r2SCAN+rVV10 predicts that Pd5Se2 in C2/c, #15 has an enthalpy of formation of -0.2 eV per atom.